When the (11-20) CsICl6 surface [R-3m] (thickness t = 15.0 Å) is calculated with DFT-r2SCAN, the surface formation energy is 0.04 J/m².

When CuTe2Se2 [P-1] is calculated with DFT-PBEsol, the density of states within about 0.4 eV of the Fermi energy is 0.412 states/eV per atom.